formula; symmetry; system; functional; remark; result
half-Heusler BiNiTb; -; -; the study of doping limits (r²SCAN, against HSE06's band edges); -; "n-type Fermi-level limit below E_C -0.642 eV; VBM-referenced Fermi energy at the hole-doping limit -1.02 eV"
WTi₃; P2₁/m; -; r2SCAN; -; bulk modulus K 137 GPa
(011) OsY₂C₂ surface; Pnma; -; r2SCAN; -; workfunction 2.56 eV
(100) VTiC surface; I4̄2d; -; r2SCAN; -; workfunction 3.51 eV
Rb2FeO4; Pnma; (001) surface; r2SCAN; -; E_vac − E_VBM 4.49 eV
WYN₂; C2/m; -; r2SCAN; -; "crystallographic density D_x 10.59 g/cm^3; cohesive energy per atom 6.46 eV/atom; DOS(E_F) 0.15 per eV per atom"
(101̄0) Mn₁₂Th₂P₇ surface; P6̄; -; r2SCAN; on the Mn2P side of (10−10), next to Mn; "E_a(NH₃* dissociation, r2SCAN) 0.66 eV; final-state energy for NH₃ dissociation onto adjacent sites (r2SCAN) -2.26 eV; energy of the NH₃ dissociation transition state with the r2SCAN functional -0.352 eV"
In₆Sr₂BaO₁₂; P6̄; -; HSE06; -; "calculated minimum direct band gap 3.56 eV; calculated band-gap energy (incl. SOC) 3.45 eV"
wittichenite (Cu₃BiS₃); -; (011) face; r²SCAN+rVV10; -; specific surface energy 0.55 J/m²
Zn₂La₂O₅; Pnma; -; DD-RSH-CAM with spin-orbit coupling; -; calculated minimum direct energy gap less the fundamental gap with the dielectric-dependent range-separated hybrid DD-RSH-CAM 0.00 eV
Sc2MgO; R-3m; -; PBEsol; -; "crystallographic density D_x 3.21 g/cm^3; energy relative to the most stable decomposition products 26 meV/atom; DOS(E_F) 0.65 per eV per atom"
Fe₄La₂Ba₆O₁₅; Cc; -; r²SCAN+U; -; "elastic shear modulus 42 GPa; Young modulus 109 GPa"